Simulation summary

When the (001) surface of GeS2 [P42/nmc] is calculated with band alignment (HSE06, as a correction to r²SCAN+rVV10), the min(CBO, VBO) with respect to rutile TiO2 (HSE06) is -1.95 eV, the HSE06 hole injection barrier from rutile TiO2 is -1.95 eV and the HSE06 conduction band offset at the most stable surface relative to rutile TiO2 is 0.91 eV.